Simulation summary

formula  symmetry  functional  calculated band gap E_g [eV]
orthorhombic Pb2BiTaO6  Pmm2  DFT-HSE06  2.4